With r2SCAN, we obtain for interstitial H in amorphous InGaZnO4 of low density (5.53 g/cm³) (168-atom sample no. 5, Fermi level at the conduction band minimum, against ½H2) (remark: a learned potential made the glass; not checked against measurements; includes a lasting rearrangement of the glass) a formation energy of the charge -1 defect at its most stable site as an OH group with two electrons trapped alongside of -0.22 eV. With HSE06 (relaxed in HSE06), we obtain for H_i in a-In-Ga-Zn-O (In:Ga:Zn = 2:3:1) (174-atom supercell, sample 5, E_F at the CBM, referenced to ½H₂) (remark: a learned potential made the glass; not checked against measurements; includes a lasting rearrangement of the glass) a formation energy of the charge -1 defect at its most stable site as an OH group with two electrons trapped alongside of 0.29 eV. With HSE06, we obtain for interstitial H in amorphous In-Ga-O with an In/Ga atomic ratio of 1/2 (180-atom supercell, sample 2, E_F at the CBM, referenced to ½H₂) (remark: a learned potential made the glass; not checked against measurements) a defect formation energy at the lowest-energy site, q = +1 of -0.76 eV, an energy of formation at the most favourable site (charge -1, only the hydride included at -1) of 0.78 eV and a formation energy of the charge -1 defect at its most stable site as an OH group with two electrons trapped alongside of -0.14 eV. With r2SCAN, we obtain for interstitial H in amorphous In-Ga-O with an In/Ga atomic ratio of 1/1 (180-atom supercell, sample 5, E_F at the CBM, referenced to ½H₂) (remark: a learned potential made the glass; not checked against measurements) a defect formation energy at the lowest-energy site, q = +1 of -1.26 eV and an energy of formation at the most favourable site (charge -1, only the hydride included at -1) of 1.03 eV. Calculations on oxygen vacancy (V_O) in amorphous indium gallium zinc oxide with In:Ga:Zn = 4:1:1 (174-atom supercell, sample 4, E_F at the CBM, referenced to ½O₂) with DD-PBE0 (remark: a learned potential made the glass; not checked against measurements) yield a defect formation energy at the lowest-energy site, q = 0 of 2.53 eV. Calculations on interstitial H in amorphous In-Zn oxide (In:Zn = 1:3) (153-atom sample no. 1, Fermi level at the conduction band minimum, against ½H2) with HSE06 (remark: a learned potential made the glass; not checked against measurements; the trap may ionise in a larger cell; includes a lasting rearrangement of the glass) yield a formation energy of the charge -1 defect at its most stable site as an OH group with two electrons trapped alongside of -0.08 eV. With HSE06, we obtain for interstitial H in amorphous In-Zn-O with an In/Zn atomic ratio of 2/1 (mean over samples, E_F = E_CBM, vs. ½H₂) (remark: a learned potential made the glass; not checked against measurements) a defect formation energy at the lowest-energy site, q = +1 of -1.59 eV and an energy of formation at the most favourable site (charge -1, only the hydride included at -1) of 0.93 eV. Calculations on H_i in a-In-Ga-Zn-O (In:Ga:Zn = 2:1:3) (162-atom supercell, sample 2, E_F at the CBM, referenced to ½H₂) with HSE06 (relaxed in HSE06) (remark: a learned potential made the glass; not checked against measurements; includes a lasting rearrangement of the glass) yield a formation energy of the charge -1 defect at its most stable site as an OH group with two electrons trapped alongside of 0.03 eV. Calculations on interstitial H in amorphous In-Ga-Zn oxide (In:Ga:Zn = 5:1:3) (mean over samples, Fermi level at the conduction band minimum, against ½H2) with HSE06 (relaxed in HSE06) (remark: a learned potential made the glass; not checked against measurements) yield a defect formation energy at the lowest-energy site, q = +1 of -1.45 eV and an energy of formation at the most favourable site (charge -1, only the hydride included at -1) of 0.83 eV. Calculations on an O vacancy in amorphous Ga-Zn oxide (Ga:Zn = 5:1) (174-atom sample no. 2, Fermi level at the conduction band minimum, against ½O2) with r2SCAN (remark: a learned potential made the glass; not checked against measurements) yield a defect formation energy at the lowest-energy site, q = +2 of 3.26 eV and a defect formation energy at the lowest-energy site, q = 0 of 3.12 eV. With r2SCAN, we obtain for an O vacancy in amorphous In-Ga oxide (In:Ga = 2:1) (180-atom sample no. 7, Fermi level at the conduction band minimum, against ½O2) (remark: a learned potential made the glass; not checked against measurements) a defect formation energy at the lowest-energy site, q = +2 of 1.37 eV and a defect formation energy at the lowest-energy site, q = 0 of 2.74 eV. With HISS, we obtain for interstitial H in amorphous In-Ga-Zn oxide (In:Ga:Zn = 2:1:1) (171-atom sample no. 7, Fermi level at the conduction band minimum, against ½H2) (remark: a learned potential made the glass; not checked against measurements) a defect formation energy at the lowest-energy site, q = +1 of -0.80 eV and an energy of formation at the most favourable site (charge -1, only the hydride included at -1) of 0.41 eV. With HSE06, we obtain for H_i in a-In-Ga-Zn-O (In:Ga:Zn = 4:2:3) (168-atom supercell, sample 4, E_F at the CBM, referenced to ½H₂) (remark: a learned potential made the glass; not checked against measurements) a defect formation energy at the lowest-energy site, q = +1 of -1.48 eV and an energy of formation at the most favourable site (charge -1, only the hydride included at -1) of 0.61 eV. With HSE06 (relaxed in HSE06), we obtain for O-site vacancy in 1:5 Ga:Zn amorphous oxide (cation atomic ratio) (150-atom supercell, sample 1, E_F at the CBM, referenced to ½O₂) (remark: a learned potential made the glass; not checked against measurements) a defect formation energy at the lowest-energy site, q = 0 of 2.95 eV. With r2SCAN, we obtain for interstitial H in amorphous In-Ga-Zn oxide (In:Ga:Zn = 1:3:2) (168-atom sample no. 3, Fermi level at the conduction band minimum, against ½H2) (remark: a learned potential made the glass; not checked against measurements) a defect formation energy at the lowest-energy site, q = +1 of -1.25 eV, an energy of formation at the most favourable site (charge -1, only the hydride included at -1) of 0.84 eV and a formation energy of the charge -1 defect at its most stable site as an OH group with two electrons trapped alongside of 0.34 eV. With HSE06 (relaxed in HSE06), we obtain for O-site vacancy in the amorphous phase of Ga₂O₃ (mean over samples, E_F = E_CBM, vs. ½O₂) (remark: a learned potential made the glass; not checked against measurements) a defect formation energy at the lowest-energy site, q = +2 of 3.53 eV and a defect formation energy at the lowest-energy site, q = 0 of 2.85 eV. Calculations on O-site vacancy in 1:5 In:Ga amorphous oxide (cation atomic ratio) (180-atom supercell, sample 5, E_F at the CBM, referenced to ½O₂) with HISS (remark: a learned potential made the glass; not checked against measurements; corrected for the glass's own relaxation) yield a defect formation energy at the lowest-energy site, q = +2 of 3.92 eV and a defect formation energy at the lowest-energy site, q = 0 of 2.82 eV. Calculations on interstitial H in amorphous Ga-Zn-O with an Ga/Zn atomic ratio of 2/1 (168-atom supercell, sample 6, E_F at the CBM, referenced to ½H₂) with HSE06 (relaxed in HSE06) (remark: a learned potential made the glass; not checked against measurements; includes a lasting rearrangement of the glass) yield a formation energy of the charge -1 defect at its most stable site as an OH group with two electrons trapped alongside of 0.04 eV. Calculations on oxygen vacancy (V_O) in amorphous indium gallium zinc oxide with In:Ga:Zn = 2:1:2 (161-atom supercell, sample 3, E_F at the CBM, referenced to ½O₂) with HISS (remark: a learned potential made the glass; not checked against measurements) yield a defect formation energy at the lowest-energy site, q = +2 of 2.94 eV and a defect formation energy at the lowest-energy site, q = 0 of 2.80 eV. Calculations on interstitial H in amorphous Ga-Zn oxide (Ga:Zn = 1:1) (162-atom sample no. 3, Fermi level at the conduction band minimum, against ½H2) with DD-PBE0 (remark: a learned potential made the glass; not checked against measurements) yield a defect formation energy at the lowest-energy site, q = +1 of -0.03 eV and an energy of formation at the most favourable site (charge -1, only the hydride included at -1) of -0.96 eV. Calculations on H_i in a-In-Ga-Zn-O (In:Ga:Zn = 1:1:4) (156-atom supercell, sample 5, E_F at the CBM, referenced to ½H₂) with HSE06 (remark: a learned potential made the glass; not checked against measurements; includes a lasting rearrangement of the glass) yield a formation energy of the charge -1 defect at its most stable site as an OH group with two electrons trapped alongside of 0.11 eV. With HISS, we obtain for an O vacancy in amorphous In-Ga-Zn oxide (In:Ga:Zn = 3:1:2) (168-atom sample no. 6, Fermi level at the conduction band minimum, against ½O2) (remark: a learned potential made the glass; not checked against measurements) a defect formation energy at the lowest-energy site, q = +2 of 2.54 eV. With HISS, we obtain for interstitial H in amorphous In-Ga-Zn oxide (In:Ga:Zn = 1:1:2) (162-atom sample no. 5, Fermi level at the conduction band minimum, against ½H2) (remark: a learned potential made the glass; not checked against measurements; includes a lasting rearrangement of the glass) a formation energy of the charge -1 defect at its most stable site as an OH group with two electrons trapped alongside of 0.50 eV.